Calculated properties

| compound | space group | case | functional | result | experiment |
|---|---|---|---|---|---|
| ordered ZnTe0.2Se0.8 | R3m | - | r²SCAN+rVV10 | volume per atom 23.5 A^3/atom | - |
| BiMg2VO6 | Cmcm | - | r²SCAN | crystal density 5.07 g cm⁻³; energy relative to competing phases 6 meV per atom; atomization energy per atom 5.22 eV atom⁻¹ | density = 5.093 g/cm³ (single crystal, calculated from X-ray cell, single-crystal X-ray diffraction) |
| HgAg2GeTeSe3 | Cm | - | r²SCAN | volume per atom 27.8 A^3/atom | - |
| HfK4O4 | P-1 | (101) facet | r²SCAN | specific surface energy 0.36 J m⁻² | - |
| ordered Hf0.5Ti0.5N | P4/mmm | - | r²SCAN | elongation of the equilibrium crystal shape 1.05; ECS flatness 1; Wulff-shape surface energy Σγ_hkl A_hkl/ΣA_hkl 1.583 J m⁻²; E_f of a 5 nm nanoparticle -1.728 eV atom⁻¹; Wulff shape sphericity Ψ 0.81 | - |
| PtLaO3 | P2_1/c | - | r²SCAN | volume per atom 13.6 A^3/atom | - |
| ZnCu2SiTe2S2 | C2 | Cr_Si | r²SCAN, against HSE06's band edges | acceptor level position above Ev 0.92 eV; depth of the defect's deepest level from the nearer band edge 0.86 eV; defect-related photoluminescence (PL) peak energy 0.81 eV; classical carrier capture barrier ΔEb 1.60 eV | - |
| ScLiTe2 | P-3m1 | - | r²SCAN+rVV10 | bulk modulus 39 GPa | - |
| weberite-type Na2Te2O7 | - | neutral V_O | r²SCAN+rVV10 | total magnetic moment change ΔM upon vacancy formation 0.00 μB | - |
| Sr2SeBr2 | P-3m1 | - | HSE06+D3 | calculated band gap 4.31 eV | - |
| LiGeSbTe3 | Cm | - | r²SCAN+rVV10, harmonic | highest optical phonon frequency at the Gamma point calculated with r2SCAN without LO/TO splitting 208 cm^-1; highest lattice vibrational frequency from the r2SCAN meta-GGA 227 cm^-1 | - |
| Y3P2Te | P-3m1 | - | r²SCAN | bulk modulus 81 GPa | - |